First-principles data

formula & case & theory & remark & fluorine binding energy with respect to interstitial F 5.8 Å into amorphous In$_2$O$_3$ (positive = bound), Fermi level at the conduction-band minimum of amorphous In$_2$O$_3$ [eV] \\
\hline
N_O + F near the interface of amorphous HfO$_2$ on amorphous In$_2$O$_3$ & 2.3 Å into the amorphous In2O3 from interface 1 & hybrid DFT (HSE06) & one site in one model; includes a wider rearrangement of the stack; not checked against measurements & 1.81 \\